First-principles data

sapphire (alumina), H–Zn defect pair (H_i–Zn_Al), total spin moment of 0 μB in the 0 charge state and 1 μB in the -1 charge state, with a metastable structure in the -1 charge state by HISS (remark: one charge is never the lowest (negative U); one vibration describes it poorly; from an extrapolated curve; such values missed their lab check) -> Huang Rhys factor (charge -1, from the geometry of charge 0) 76
grain boundary diffusion of Hf along the Σ5 (210)[001] symmetric tilt grain boundary in fcc Cu by RPBE (remark: the same calculation in r2SCAN missed its lab check) -> segregation energy from its most stable site in bulk Cu (negative if bound) -0.94 eV
adsorbed atomic Cl on Si-terminated Mo3Si(110) precovered with CO at 3.0 × 10¹⁴ cm⁻², simulation cell of 1.35 nm² in the surface plane by r2SCAN+rVV10//rev-vdW-DF2 (remark: the same calculation in rev-vdW-DF2 missed its lab check on clean surfaces) -> adsorption energy (negative if bound) -3.40 eV, change in adsorption energy from the clean surface (positive if weaker) -0.05 eV
the second intermediate in the aqueous cleavage of the Si-N bond of SiF3-N(CH3)SiH3 (a cluster model of SiCN) by F⁻, 3 further explicit waters, etchant at 1 mol/L, associative path; at this point: adduct by ωB97M-V/SMD//B3LYP-D4 -> Si-N Wiberg bond order (bond to the leaving group) 0.63, intrinsic atomic orbital charge on the central Si 1.93 e, intrinsic atomic orbital charge on the leaving N -1.03 e, Si-O Wiberg bond order (new bond) 0.34
tetragonal germanium dioxide, Mn incorporated on the Ge sublattice, total magnetic moment 3 μB for q = 0 and 4 μB for q = -1 by r2SCAN (remark: a lower electronic state was found; such barriers missed their lab check, and real ones can be far lower) -> classical capture barrier from the configuration-coordinate curves (electron capture at charge 0) 0.13 eV, Marcus capture barrier (electron capture at charge 0) 0.12 eV, classical capture barrier from the configuration-coordinate curves (hole capture at charge -1) 0.39 eV, Marcus capture barrier (hole capture at charge -1) 0.35 eV
Ge4Se3S (space group P-1), Sn on S's site, an ordered alloy, in the growth that favours it most, with chemical potentials relative to the elements of -0.47 eV for Sn and -0.6 eV for S by r2SCAN+rVV10 with HSE06 band edges (remark: a lower state may be missing; not checked against measurements) -> formation energy with Fermi level at valence band top (charge -1) 2.94 eV, formation energy with Fermi level at valence band top (charge -2) 3.76 eV, formation energy with Fermi level in mid gap 2.22 eV
lone Pb atom on a free-standing 1H-MoS2 sheet, one layer thick, with Nb substituting for one Mo, as adsorbed, periodic sheet model with 81 atoms by HSE06+rVV10 on r2SCAN+rVV10 geometries -> highest filled level relative to the vacuum (on the atom's side) -4.83 eV, lowest empty level relative to the vacuum (on the atom's side) -3.73 eV
wurtzite GaN (space group P63mc), As on N's site next to B on Ga's site, charge +2, C1 symmetry, local vibrational mode: the 8th highest of 8, mostly of atoms other than the defect's B, in a phonon gap by r2SCAN (remark: its lab check passed, but had no case like this) -> isotope shift of the harmonic wavenumber (¹⁰B in place of ¹¹B at the defect's B) 0.9 cm-1
the reaction CH3NCH2* → CH3NCH* + H* on Al/Ru-terminated RuAl(110) by optB88-vdW//rev-vdW-DF2 (remark: the same calculation in rev-vdW-DF2 missed its lab check) -> activation barrier from the adsorbed reactant 0.03 eV, energy of the transition state relative to the gas-phase reactant -1.77 eV
layered hexagonal (held flat) ZnO with Cd on 8.33% of the cation sites, clamped to the wurtzite phase's (0001) plane at -2% biaxial strain, one quasi-random Zn44Cd4O48 cell by r2SCAN+rVV10 -> volume per cation site 23.69 Å³, c/a ratio 1.683, mean in-plane stress (positive if tensile) -14.5 GPa
interstitial O near the Al2SiO5/GaN(0001) interface, 1.3 Å into the amorphous Al2SiO5 from interface 2, the N face, (000-1), of GaN against Al2SiO5, bonded to 2 Al + 1 Si at charge +2, bonded to 3 Al at charge -2, Fermi level at the VBM of GaN, against O2 molecules by HISS (remark: one site in one model; includes a wider rearrangement of the stack; its depth differs with its charge; not checked against measurements) -> formation energy (charge -2) 3.66 eV
regular Ge-Ge bond with added NH near the interface of nitrided GeO2 on Ge(001), 1.1 Å from interface 2 on the Ge side by HSE06 (remark: one site in one model; one charge is only metastable; a lower structure may be missing; the defect moves or rebonds away from this site; a nearby site is lower; a lower state of another sort isn't counted; this method missed its lab check) -> transition level above valence band of Ge (+1/0) -1.04 eV
a-MgAl2O4, one Kr atom, at one cell's bottleneck, in a ring of 5 Al, 1 Mg and 6 O atoms, centred 1.3 Å from the nearest atom of the undisturbed glass, closest contact Kr to O 2.50 Å by r2SCAN+rVV10 (remark: not checked against measurements; a learned potential made the glass; bonds of the glass change; a lower path may be missing) -> barrier to permeation (highest point of the easiest path through the glass, relative to the free gas) 5.67 eV, barrier to diffusion (highest point of the easiest path through the glass, relative to the lowest site) 3.58 eV, zero-point correction to the barrier to permeation 0.02 eV
silicon–chlorine bond cleavage by HF in aqueous media on a halogen-etched silicon surface modeled as a Si(SiH3)3–Cl cluster, 4 added explicit waters, c(etchant) = 1 mol/L, direct no-adduct path instead of the lowest path located by ωB97M-V/C-PCM//B3LYP-D4 (remark: this method missed its lab check) -> Gibbs energy barrier at 25 °C (largest rise from the reactants or any minimum reached first) 45.6 kJ/mol
amorphous In-Ga-Zn oxide (In:Ga:Zn = 3:1:1), Ga atom (bonded to 4 O; to 5 O without the defect; 2.11 Å from the defect) at an O vacancy (charge +2; the missing O was bonded to 2 In and 1 Ga; nearest metals Ga at 2.1 Å, In at 2.2 Å, In at 2.3 Å, In at 3.2 Å and Zn at 3.3 Å) by r2SCAN (remark: not checked against measurements; a learned potential made the glass; includes a lasting rearrangement of the glass; without the cell's charged background, about 0.2 eV higher per unit of positive charge; with the core hole its sign may differ) -> initial-state Ga 1s binding-energy shift (relative to its element's mean in the defect-free film) -0.03 eV, initial-state Ga 1s binding-energy shift (relative to the same atom without the defect) 0.07 eV
N-vacancy defect near the interface between SiO2 and GaN(1-100), d_int = 0.5 Å in GaN (interface #1), 1NN shell: 3 Ga, 1 Si by TASK (remark: one site in one model; includes a wider rearrangement of the stack; the carrier is trapped on other atoms nearby; the same calculation in HSE06 missed its lab check) -> transition level above valence band of GaN (+1/0) 2.40 eV, transition level above valence band of GaN (0/-1) 2.09 eV
RP-phase Sr5Ti4O13, (001) film clamped to the lattice of LaNiO3, space group Ccce, the ideal Ruddlesden-Popper cell's axes a ≤ b by LDA (remark: the same calculation in r2SCAN+rVV10 missed its lab check; r2SCAN+rVV10 missed a lab check of how strain shifts anatase's soft mode) -> soft-mode frequency along a 143 cm-1, soft-mode frequency along b 143 cm-1, soft-mode frequency along c 105 cm-1, soft-mode share of the ionic permittivity along a 0.14, soft-mode share of the ionic permittivity along b 0.14, soft-mode share of the ionic permittivity along c 0.12
bare Ta(110), ordered monolayer of the phosphonic acid C10H6F17O3P (R-PO(OH)2 → RPO3* + H2, R = 1H,1H,2H,2H-perfluorodecyl), 3.72 molecules per nm², 2 per cell by rev-vdW-DF2 (remark: this kind of calculation missed its lab check; such changes were mostly too negative) -> change in work function on coating -1.00 eV
EtOH adsorbed on α-quartz SiO2(10-10) with 7.6 vicinal silanols per nm², 0.76 intact molecules per nm² by ωB97M-V//r2SCAN+rVV10 (remark: the same calculation in r2SCAN+rVV10 missed its lab check) -> adsorption energy (negative if bound) -0.75 eV
beta-Si3N4 (0001) surface bearing 6.0 NH2 and 6.0 NH per nm², etch step (*N)2SiF2 + HBr(g) → (*N)SiBrF2 + *NH (HBr breaking the Si-N back bond; once the site has reacted with 1 HF; the site also has a dative bond to *NH2), lateral cell area of 1.50 nm² by r2SCAN+rVV10 (remark: not checked against measurements; other bonds change too) -> reaction energy (from the separated reactants to the product, at the best site found) -0.91 eV
substitutional Zr at a top-layer Si site of the Si-terminated TaSi2(10-12) surface by rev-vdW-DF2 (remark: this method missed its lab check on pure metals) -> substitution energy (Zr taken from solid Zr, Si returned to solid Si) 0.87 eV, segregation energy (from the like site 4.2 Å deep, negative if this site is favored) -0.84 eV
prereaction complex for Al(CH3)3(g) + HOSiH2OSiH2OH(g) → Al(OSiH2OSiH2OH)(CH3)2(g) + CH4(g), singlet; path: direct proton transfer from the second OH; second reactant: a molecular model of a pair of neighbouring silanols; surface modeled: silica by ωB97X-D3(BJ) -> Al-C distance (bond that the reaction breaks) 1.99 Å, Al-C Mayer bond order (bond that the reaction breaks) 0.99, H-O distance (bond that the reaction breaks) 0.97 Å, Al-O distance (bond that the reaction forms) 2.02 Å, Al-O Mayer bond order (bond that the reaction forms) 0.42, H-C distance (bond that the reaction forms) 2.29 Å
MgO (space group Fm-3m), Na on Mg's site next to Na on Mg's site, in its lowest form at each charge by DD-r2SCAN (remark: the supercell may bias an open shell's anisotropy; not checked against measurements) -> slope of the formation energy with tensile biaxial strain in the (001) plane (charge 0, minimum over orientations) -193 meV/%, slope of the formation energy with tensile biaxial strain in the (001) plane (charge 0, maximum over orientations) -158 meV/%, slope of the formation energy with tensile strain under uniaxial stress along [110] (charge 0, minimum over orientations) -118 meV/%, slope of the formation energy with tensile strain under uniaxial stress along [110] (charge 0, maximum over orientations) -30 meV/%
H3PO4-mediated Si–N bond cleavage in the Si(OH)3-NHSi(OH)3 cluster model of SiN_x in water, 3 extra explicit H2O, [etchant] = 1 M, associative pathway by ωB97M-V/SMD//B3LYP-D4 (remark: this method missed its lab check) -> Gibbs energy of the first intermediate relative to the separated reactants (adduct, 25 °C) 16.1 kJ/mol, Gibbs energy of the second intermediate relative to the separated reactants (adduct, 25 °C) 19.7 kJ/mol, Gibbs energy of the third transition state relative to the separated reactants (Si-N breaks and H transfer, 25 °C) 34.0 kJ/mol
wurtzite zinc oxide (space group P63mc, No. 186), Si–Ag defect pair (Si_Zn–Ag_Zn), charge +2, C1 symmetry, local vibrational mode: the highest of 4, mainly a stretch of O-Si by RPBE at r2SCAN's lattice (remark: its lab check passed, but had no case like this) -> harmonic wavenumber 886 cm-1
bare Pt(111), Al atom (in C2H5Al; bonded to C, and to 3 Pt of the surface) of reacted AlEt3 (split into C2H5Al (on Pt) and 2 × C2H5 (on Pt)), coverage 0.94 per nm² by PBEsol ΔSCF on r2SCAN+rVV10 geometries (remark: not checked against measurements; other products may be lower) -> core-level Al 2p3/2 binding-energy shift (relative to Al bonded to 3 C in gaseous AlEt3, after adding the adsorbate-free surface's work function) -0.70 eV
W (space group Im-3m), Mg on W's site at the 1/2⟨111⟩ 71° mixed dislocation, Burgers vector 1/2⟨111⟩, line along ⟨111⟩, glide plane (110), one defect per 8.2 Å of line by PBEsol (remark: the same calculation in r2SCAN missed its lab check) -> binding energy to the dislocation (positive if they attract) 0.61 eV
hydroxylated anatase TiO2(001), with 4.7 terminal OH per nm², C atom (bonded to 2 H, N and C; one of 3 alike) of intact adsorbed NEt3, coverage 0.78 per nm² by PBEsol ΔSCF on r2SCAN+rVV10 geometries (remark: not checked against measurements; the real surface's full reconstruction is left out; at best metastable, as a reacted form is lower) -> core-level C 1s binding-energy shift (relative to C bonded to 2 H, N and C in gaseous NEt3) -0.32 eV
amorphous phase of In-Ga-Zn-O with 1:3:2 cation stoichiometry, Ga atom (bonded to 4 O; to 6 O without the defect; 2.25 Å from the defect) at an O vacancy with one H 2.5 Å away (charge -1; as H on metal; the missing O was bonded to 2 In, 1 Ga and 1 Zn; the metals nearest to the vacant site are In at 1.8 Å, In at 1.9 Å, Ga at 2.3 Å, Zn at 2.5 Å and Zn at 3.7 Å) by r2SCAN (remark: not checked against measurements; a learned potential made the glass; metals trap two of the electrons, and in HSE06 such forms are almost never as stable as charge +1; without the cell's charged background, about 0.2 eV higher per unit of positive charge; with the core hole its sign may differ) -> initial-state Ga 1s binding-energy shift (relative to its element's mean in the defect-free film) -0.03 eV, initial-state Ga 1s binding-energy shift (relative to the same atom without the defect) 0.42 eV
zinc-blende gallium arsenide, Mo interstitial, total magnetic moment 1 μB for q = +1 and 0 μB for q = 0 by HISS (remark: such values missed their lab check) -> emission width at 0 K (electron capture at charge +1) 0.12 eV, emission width at 0 K (hole capture at charge 0) 0.13 eV
In3AlAs4 (space group P-43m, No. 215), Au incorporated on the Al sublattice, alloy with ordered site occupancies by DD-RSH-CAM (remark: spin-orbit coupling matters here, and is left out; may be too deep; less sure for a partly filled d or f shell; a lower state may be missing) -> transition level above valence band (0/-1) 0.49 eV, transition level below conduction band (0/-1) 0.67 eV
amorphous oxide of In and Zn in the atomic ratio 1:1, 21 O atoms (those within 4 Å of the defect) at an O vacancy with one H 4.1 Å away (charge -1; as H on metal; the missing O was bonded to 2 In and 2 Zn; the metals nearest to the vacant site are Zn at 1.6 Å, In at 1.8 Å, In at 2.5 Å, In at 3.1 Å and Zn at 3.3 Å) by r2SCAN (remark: not checked against measurements; a learned potential made the glass; metals trap two of the electrons, and in HSE06 such forms are almost never as stable as charge +1; without the cell's charged background, about 0.2 eV higher per unit of positive charge) -> mean initial-state O 1s binding-energy shift (relative to the same atoms without the defect) -0.04 eV